1. Sr₂ScNbO₆ [P4/mmm, No. 123]: MACE-MPA-0 (machine-learned potential) Hill-averaged shear modulus GH 84.19 GPa, Hill-averaged Young's modulus 212.1 GPa, elastic stiffness coefficient c11 305.9 GPa, elastic stiffness coefficient c12 74.44 GPa, elastic stiffness coefficient c13 74.52 GPa, elastic stiffness coefficient c33 268.1 GPa
2. Pb₃SeTe₂ [P6̄m2, No. 187]: PBEsol Hill-averaged shear modulus GH 20.66 GPa, Hill-averaged Young's modulus 53.93 GPa, elastic stiffness coefficient c11 61.81 GPa, elastic stiffness coefficient c12 34.05 GPa, elastic stiffness coefficient c13 36.25 GPa
3. zirconium orthosilicate [F4̄3m, No. 216]: PBE Hill-averaged shear modulus GH 19.70 GPa, Hill-averaged Young's modulus 55.52 GPa, elastic stiffness coefficient c11 119.1 GPa, elastic stiffness coefficient c12 93.03 GPa, elastic stiffness coefficient c44 25.95 GPa [expt.: ZrSiO4 (phase not stated): Young's modulus = 195 GPa (298 K); ZrSiO4 (zircon, I41/amd): shear modulus = 108.92 GPa (single crystal, 298 K, Hill average from single-crystal elastic constants, ultrasonic pulse)]
4. Pd₄GeSi₃ [Pm, No. 6]: PET-OMat-S (machine-learned potential) Hill-averaged shear modulus GH 48.51 GPa, Hill-averaged Young's modulus 130.1 GPa
5. Al₂NP [R3m, No. 160]: PBEsol Hill-averaged shear modulus GH 44.96 GPa, Hill-averaged Young's modulus 118.8 GPa, elastic stiffness coefficient c11 163.0 GPa, elastic stiffness coefficient c12 71.87 GPa, elastic stiffness coefficient c13 73.70 GPa, elastic stiffness coefficient c33 253.9 GPa
6. MnAgAl₂ [P4/mmm, No. 123]: MACE-MPA-0 (machine-learned potential) Hill-averaged shear modulus GH 44.65 GPa, Hill-averaged Young's modulus 118.1 GPa, elastic stiffness coefficient c11 213.4 GPa, elastic stiffness coefficient c12 59.87 GPa, elastic stiffness coefficient c13 91.93 GPa, elastic stiffness coefficient c33 115.4 GPa
7. Al4NP2As [R3m]: PBE Hill-averaged shear modulus GH 37.47 GPa, Hill-averaged Young's modulus 98.12 GPa, elastic stiffness coefficient c11 126.6 GPa, elastic stiffness coefficient c12 72.49 GPa, elastic stiffness coefficient c13 45.99 GPa, elastic stiffness coefficient c33 193.4 GPa
8. SiSn [P6₃mc, No. 186]: PBEsol Hill-averaged shear modulus GH 38.38 GPa, Hill-averaged Young's modulus 95.38 GPa, elastic stiffness coefficient c11 119.0 GPa, elastic stiffness coefficient c12 38.08 GPa, elastic stiffness coefficient c13 26.36 GPa, elastic stiffness coefficient c33 136.7 GPa
9. KSr2AsI2 [P-6m2]: PET-MAD-S 1.6 (machine-learned potential) Hill-averaged shear modulus GH 11.32 GPa, Hill-averaged Young's modulus 29.14 GPa, elastic stiffness coefficient c11 35.81 GPa, elastic stiffness coefficient c12 19.86 GPa, elastic stiffness coefficient c13 12.15 GPa, elastic stiffness coefficient c33 45.06 GPa
10. Y2SnSiO7 [Cm]: MACE-MPA-0 (machine-learned potential) Hill-averaged shear modulus GH 37.15 GPa, Hill-averaged Young's modulus 98.93 GPa, VRH Poisson's ratio 0.332, longitudinal wave velocity of the polycrystalline aggregate 5.748 km s⁻¹, transverse elastic wave velocity in the polycrystal 2.885 km s⁻¹, θD^el 392.7 K
11. TiCo₂Be [Fm3̄m, No. 225]: SevenNet-0 (machine-learned potential) Hill-averaged shear modulus GH 71.87 GPa, Hill-averaged Young's modulus 189.2 GPa, elastic stiffness coefficient c11 238.5 GPa, elastic stiffness coefficient c12 138.4 GPa, elastic stiffness coefficient c44 91.57 GPa, VRH Poisson's ratio 0.316
12. AgSn₂ [Fm3̄m, No. 225]: PBE Hill-averaged shear modulus GH 3.57 GPa, Hill-averaged Young's modulus 10.47 GPa, elastic stiffness coefficient c11 70.00 GPa, elastic stiffness coefficient c12 45.60 GPa, elastic stiffness coefficient c44 1.04 GPa, VRH Poisson's ratio 0.468
13. InGa₆YN₈ [P4̄2m, No. 111]: PET-MAD-S 1.6 (machine-learned potential) Hill-averaged shear modulus GH 77.63 GPa, Hill-averaged Young's modulus 201.7 GPa, elastic stiffness coefficient c11 231.0 GPa, elastic stiffness coefficient c12 135.5 GPa, elastic stiffness coefficient c13 135.0 GPa, elastic stiffness coefficient c33 231.1 GPa
14. hafnium zirconate [P4̄m2, No. 115]: PBE Hill-averaged shear modulus GH 44.17 GPa, Hill-averaged Young's modulus 122.0 GPa, elastic stiffness coefficient c11 346.8 GPa, elastic stiffness coefficient c12 219.6 GPa, elastic stiffness coefficient c13 53.80 GPa
15. MoCo [Pm3̄m, No. 221]: r2SCAN (remark: not the ground state; doubtful) Hill-averaged shear modulus GH 51.32 GPa, Hill-averaged Young's modulus 143.6 GPa, elastic stiffness coefficient c11 245.0 GPa, elastic stiffness coefficient c12 231.8 GPa, elastic stiffness coefficient c44 140.8 GPa, VRH Poisson's ratio 0.399
16. SnCdGe2P4 [Cm]: PET-OMat-S (machine-learned potential) Hill-averaged shear modulus GH 17.73 GPa, Hill-averaged Young's modulus 45.93 GPa
17. NbN [I41md]: PET-OMat-S (machine-learned potential) Hill-averaged shear modulus GH 203.4 GPa, Hill-averaged Young's modulus 501.4 GPa, elastic stiffness coefficient c11 635.1 GPa, elastic stiffness coefficient c12 176.2 GPa, elastic stiffness coefficient c13 151.2 GPa, elastic stiffness coefficient c33 585.5 GPa [expt.: NbN (hexagonal): Young's modulus = 480 GPa; NbN (phase not stated): shear modulus = 156 GPa (isotropic average)]
18. HfZrVN₃ [P3̄m1, No. 164], P3̄m1 chemical order, 33% hetero-pairs: PET-MAD-S 1.6 (machine-learned potential) Hill-averaged shear modulus GH 137.2 GPa, Hill-averaged Young's modulus 344.5 GPa, highest phonon frequency at q = 0 for the cell used in the calculation 594.9 cm^-1, energy per atom referenced to the P3m1 atomic arrangement 0.714 meV per atom, VRH Poisson's ratio 0.255, longitudinal wave velocity of the polycrystalline aggregate 6.715 km s⁻¹
19. Cd₅S₄Te [R3m, No. 160]: Stillinger-Weber (force field) Hill-averaged shear modulus GH 34.67 GPa, Hill-averaged Young's modulus 86.72 GPa, elastic stiffness coefficient c11 106.9 GPa, elastic stiffness coefficient c12 35.27 GPa, elastic stiffness coefficient c13 31.73 GPa, elastic stiffness coefficient c33 110.3 GPa
20. H2NiO2 [P-3m1]: r2SCAN+rVV10 Hill-averaged shear modulus GH 45.99 GPa, Hill-averaged Young's modulus 114.4 GPa, elastic stiffness coefficient c11 190.5 GPa, elastic stiffness coefficient c12 78.48 GPa, elastic stiffness coefficient c13 32.71 GPa, elastic stiffness coefficient c33 80.98 GPa
21. zinc-blende yttrium mononitride: PET-MAD-S 1.6 (machine-learned potential) Hill-averaged shear modulus GH 38.27 GPa, Hill-averaged Young's modulus 103.1 GPa, ΔE relative to the B1 phase 296.8 meV per atom, VRH Poisson's ratio 0.347, longitudinal wave velocity of the polycrystalline aggregate 5.908 km s⁻¹, transverse elastic wave velocity in the polycrystal 2.858 km s⁻¹
22. YPb3 [Pm-3m]: PBEsol Hill-averaged shear modulus GH 12.83 GPa, Hill-averaged Young's modulus 35.79 GPa, elastic stiffness coefficient c11 63.64 GPa, elastic stiffness coefficient c12 53.04 GPa, elastic stiffness coefficient c44 22.86 GPa, orientationally averaged unscreened plasma frequency 6.800 eV
23. In₃AlP₃Sb [Amm2, No. 38]: LDA Hill-averaged shear modulus GH 32.85 GPa, Hill-averaged Young's modulus 84.61 GPa, VRH Poisson's ratio 0.288, empirical Vickers hardness estimate 4.960 GPa, longitudinal wave velocity of the polycrystalline aggregate 4.818 km s⁻¹
24. MnFe₆Pt₂Co [P4mm, No. 99]: PET-OMat-S (machine-learned potential) Hill-averaged shear modulus GH 75.03 GPa, Hill-averaged Young's modulus 197.3 GPa, elastic stiffness coefficient c11 264.4 GPa, elastic stiffness coefficient c12 120.1 GPa, elastic stiffness coefficient c13 152.1 GPa, elastic stiffness coefficient c33 223.7 GPa